Calculated properties

elementary step CHC(O)CC(O)O* + * → CC(O)CC(O)O* + H* on Ir(100); r2SCAN+rVV10//rev-vdW-DF2 (remark: the same calculation in rev-vdW-DF2 missed its lab check); activation energy from the adsorbed reactant 0.95 eV
reaction Ru(hfac)2(CO)2* → Ru(CF3C(O)CC(CF3)O)(hfac)(CO)2* + H* on Ru(0001) precovered with 5.0 H per nm², 1.59 nm² cell, hfac: hexafluoroacetylacetonate; rev-vdW-DF2 (remark: this method missed its lab check on clean surfaces' barriers; the search may have missed a lower arrangement of the layer); activation energy from the adsorbed reactant 0.87 eV; coverage-induced shift of the transition-state energy from its clean-surface value, both relative to the gas phase -0.06 eV
the reaction CH3CHCH* → CH3CCH* + H* on Al-terminated NiAl(100); RPBE//rev-vdW-DF2; activation energy from the adsorbed reactant 0.42 eV
reaction Mo(PhEt)2* → Mo(PhEt)* + PhEt* on Mo(110) precovered with 9.1 O per nm², 1.75 nm² cell, PhEt: ethylbenzene; optB88-vdW//rev-vdW-DF2 (remark: the same calculation in rev-vdW-DF2 missed its lab check on clean surfaces' barriers; includes a transfer of charge that depends on the cell, and is probably overstated; the path may rise further; only an estimate, as no saddle converged); activation energy from the adsorbed reactant 1.27 eV
the reaction Rh(acac)3* → Rh(CH3C(O)CHC(CH2)O)(acac)2* + H* on Rh(211) precovered with 5.6 Al per nm², 1.78 nm² cell, acac: acetylacetonate; optB88-vdW//rev-vdW-DF2 (remark: the same calculation in rev-vdW-DF2 missed its lab check on clean surfaces' barriers); activation energy from the adsorbed reactant 0.49 eV; ETS − E(gas-phase reactant) -2.57 eV; coverage-induced shift of the transition-state energy from its clean-surface value, both relative to the gas phase -0.21 eV
reaction Al(CH3CH(CH2)CH3)I2* → AlI2* + CH3CH(CH2)CH3* on Al/Cu-terminated θ-CuAl2(101); optB88-vdW//rev-vdW-DF2 (remark: the same calculation in rev-vdW-DF2 missed its lab check); activation energy from the adsorbed reactant 0.71 eV; ETS − E(gas-phase reactant) -1.28 eV
elementary step CH3CH2CH3* → CH3CH2CH2* + H* on D0₂₃-type ZrAl3(110) with Al termination; rev-vdW-DF2 (remark: this method missed its lab check); activation energy from the adsorbed reactant 1.36 eV; ETS − E(gas-phase reactant) 1.07 eV
the reaction NiCp(NO)* → Ni(cyclo[CCHCHCHCH])(NO)* + H* on Ni/Si-terminated NiSi(111) precovered with 5.2 Cl per nm², 1.16 nm² cell; RPBE//rev-vdW-DF2 (remark: the layer rearranges into a higher form than its reference, and a lower one may exist; the barrier may be too high, as the path starts above the reactants' lowest state; the search may have missed a lower arrangement of the layer; the reactant is unbound in this method, so this means little); activation energy from the adsorbed reactant 2.36 eV
elementary step CH3CH(CH3)N* + * → CH3C(CH3)N* + H* on Ni2Al3(10-11) with Al termination; r2SCAN+rVV10//rev-vdW-DF2 (remark: the same calculation in rev-vdW-DF2 missed its lab check); activation energy from the adsorbed reactant 0.74 eV
splitting of surface-bound SiHCl3 into adsorbed SiHCl2 and one chlorine adatom on the silicon-terminated (110) face of Mo3Si precovered with 5.9 iodine atoms per square nanometer, surface cell area 1.35 nm²; r2SCAN+rVV10//rev-vdW-DF2 (remark: the same calculation in rev-vdW-DF2 missed its lab check on clean surfaces' barriers; the layer rearranges into a higher form than its reference, and a lower one may exist; only an estimate, as no saddle converged); activation energy from the adsorbed reactant 2.21 eV; ETS − E(gas-phase reactant) 1.88 eV
elementary step WOF* → WF* + O* on the Si termination of tetragonal WSi2(112) at 9.6 nm⁻² F precoverage, surface cell area 1.24 nm²; RPBE//rev-vdW-DF2 (remark: the surface itself rearranges; the layer rearranges into a higher form than its reference, and a lower one may exist; the barrier may be too high, as the path starts above the reactants' lowest state; may include a further rebuilding of the surface); activation energy from the adsorbed reactant 1.51 eV
reaction MoCp2* → Mo(cyclo[CCHCHCHCH])(Cp)* + H* on Si-terminated hexagonal MoSi2(10-11); r2SCAN+rVV10//rev-vdW-DF2 (remark: the same calculation in rev-vdW-DF2 missed its lab check; the surface itself rearranges; a lower path, on which other bonds change too, may exist; a much lower path may exist); activation energy from the adsorbed reactant 1.77 eV
reaction Si2H6* → 2 SiH3* on Ru/Si-terminated CsCl-type RuSi(110) precovered with 7.2 Cl per nm², surface cell area 0.97 nm²; RPBE//rev-vdW-DF2 (remark: the surface itself rearranges; the layer rearranges into a higher form than its reference, and a lower one may exist); activation energy from the adsorbed reactant 0.90 eV; activation barrier for the back reaction starting from separately adsorbed products 0.85 eV; coverage-induced shift of the transition-state energy from its clean-surface value, both relative to the gas phase 1.39 eV
the reaction AlH3(N(CH3)3)* → AlH3* + N(CH3)3* on Al/Cu-terminated η2-CuAl(001) (axes b < c < a); rev-vdW-DF2 (remark: this method missed its lab check; the saddle has no imaginary mode on a rigid slab); activation energy from the adsorbed reactant 1.35 eV; ETS − E(gas-phase reactant) -0.82 eV
the reaction AlHF* → AlF* + H* on Pt(111); rev-vdW-DF2 (remark: this method missed its lab check; the saddle is mainly another motion than the bond's breaking); activation energy from the adsorbed reactant 0.07 eV
the reaction SiH3CH3* → CH3* + SiH3* on Si-terminated C54-TiSi2(111) precovered with 17.6 Ti per nm², 1.36 nm² cell; rev-vdW-DF2 (remark: this method missed its lab check on clean surfaces' barriers; the program warned about an electronic state; an adsorbed state may be short-lived; it may split as it lands; the barrier may be far too high, as the path may not begin at the reactant's lowest pose; the path may rise further; only an estimate, as no saddle converged; further bonds break past the saddle); activation energy from the adsorbed reactant 1.73 eV